Calculated properties

We ran WC on hexagonal La2O3 [P-3m1] (+1.2% shear strain between [0001] and [1-100]) (remark: doubtful) and found that its reciprocal of the direction-averaged inverse hole effective mass is 1.570 m0.

When C18H16N4O2 [P-1, no. 2] is calculated with r2SCAN+D3(BJ) (remark: doubtful), the reciprocal of the direction-averaged inverse hole effective mass is 4.368 m0.

We ran PBEsol on Na2MgI4 [Cmmm, no. 65] and found that its reciprocal of the direction-averaged inverse hole effective mass is 0.767 m0, its G_VRH is 7.77 GPa, its VRH-averaged elastic modulus E is 19.33 GPa, its Voigt-Reuss-Hill Poisson ratio ν_VRH is 0.243 and its polycrystalline longitudinal sound velocity is 2.441 km s⁻¹.

We ran mBJ on RbPbGeO3F [P-6m2, no. 187] and found that its reciprocal of the direction-averaged inverse hole effective mass is 0.876 m0.